First-principles data

r2SCAN+rVV10 gives the reaction GeH4(g) → GeH3* + H* (dissociative adsorption) at the two atoms of one dimer (bare Si and bare Si) on clean Si(001)-2×1, calculated in a cell of four dimers (1.18 nm² cell) a zero-point vibrational energy (ZPVE) correction to the barrier height, measured from the adsorbed state of -0.03 eV, a zero-point vibrational energy (ZPVE) correction to the TS energy, relative to the separated reactants of 0.00 eV, a change in zero-point energy on adsorption, before reaction of 0.03 eV and a zero-point vibrational energy (ZPVE) correction to the reaction energy of the product relative to the separated reactants of 0.05 eV.
r2SCAN+rVV10 predicts that the reaction O-H* + SiMe3Cl + pyridine → O-SiMe3* + pyridine·HCl (first ligand exchange) on α-cristobalite SiO2(101) with 4.9 single Si-OH groups per nm² (1.63 nm² cell) has a zero-point vibrational energy (ZPVE) correction to the barrier height, measured from the adsorbed state of 0.00 eV, a zero-point vibrational energy (ZPVE) correction to the TS energy, relative to the separated reactants of 0.01 eV, a zero-point correction to the co-adsorption energy of both molecules before reaction of 0.01 eV and a ZPE correction to the reaction energy, separated reactants → separated products of -0.09 eV.
r2SCAN+rVV10 predicts that the etch step (*Ge)(*Si)SiF2 + HF(g) → (*Ge)SiF3 + *SiH (HF breaking the Si-Si back bond; once the site has reacted with 1 HF) on H-terminated Si0.5Ge0.5(100)-(2×1) with one H per dimer atom (at the Si that starts bonded to F at 1.60, F at 1.61, Si at 2.35 and Ge at 2.39 Å, whose 2.35 Å bond breaks, 1.22 nm² cell) (remark: one random arrangement of the alloy) has a ZPE correction to Ea (adsorbed state → TS) of -0.14 eV, a zero-point vibrational energy (ZPVE) contribution to the transition state energy relative to isolated reactants of -0.07 eV, a change in zero-point energy upon adsorption, before reaction of 0.06 eV and a change in zero-point energy from the separated reactants to the product of 0.04 eV.
r2SCAN+rVV10 predicts that the reaction NMe2* + H* → HNMe2 (ligand's removal by adsorbed hydrogen; following HNMe2 → NMe2* + H*) on clean iridium (111) surface (1.02 nm² cell) has a zero-point correction to the activation barrier of -0.03 eV and a zero-point vibrational contribution to the energy of reaction to the separated products of 0.15 eV.
r2SCAN+rVV10 predicts that the reaction Si2H6(g) + H* → Si2H5* + H2(g) (exchange with a surface group; the molecule's Si atom gives one of its own H atoms to the leaving group, and takes the surface's) at a surface Ge atom on hydrogen-passivated germanium (111) surface (1.25 nm² cell) has a zero-point vibrational energy (ZPVE) correction to the barrier height, measured from the adsorbed state of -0.11 eV, a zero-point vibrational energy (ZPVE) correction to the TS energy, relative to the separated reactants of -0.09 eV, a change in zero-point energy on adsorption, before reaction of 0.02 eV and a ZPE correction to the reaction energy, separated reactants → separated products of -0.10 eV.
r2SCAN+rVV10 predicts that the etch step CH2F2(g) → CH2F (on 1 O) + F (on 2 Zn) (CH2F2 breaking its C-F bond) on clean a-InGaZnO4 surface (1.16 nm² cell) (remark: one patch of a glass that a learned potential made) has a ZPE correction to Ea (adsorbed state → TS) of -0.04 eV, a zero-point vibrational energy (ZPVE) contribution to the transition state energy relative to isolated reactants of 0.00 eV, a change in zero-point energy upon adsorption, before reaction of 0.04 eV and a change in zero-point energy from the separated reactants to the product of 0.03 eV.
r2SCAN+rVV10 predicts that the reaction O-H* + Ru(EtCp)(dmpd) → O-Ru(EtCp)* + Hdmpd (first ligand exchange; dmpd = 2,4-dimethylpentadienyl) on hydroxylated monoclinic HfO2(-111) with 2.3 terminal and 2.3 bridging OH/nm² (1.31 nm² cell) (remark: the saddle may be that of another motion) has a zero-point vibrational energy (ZPVE) correction to the barrier height, measured from the adsorbed state of -0.04 eV and a zero-point vibrational energy (ZPVE) correction to the TS energy, relative to the separated reactants of -0.04 eV.
r2SCAN+rVV10 gives the reaction N2(g) → N2* (addition to dangling bonds; one N atom bonds to each site) at two neighbouring top atoms (bare Si and bare Si) on 4H-SiC(0001) that is otherwise covered with H (0.98 nm² cell) (remark: its electronic state is in doubt) a zero-point vibrational energy (ZPVE) correction to the barrier height, measured from the adsorbed state of -0.02 eV, a zero-point vibrational energy (ZPVE) correction to the TS energy, relative to the separated reactants of 0.02 eV, a change in zero-point energy on adsorption, before reaction of 0.01 eV and a zero-point vibrational energy (ZPVE) correction to the reaction energy of the product relative to the separated reactants of 0.08 eV.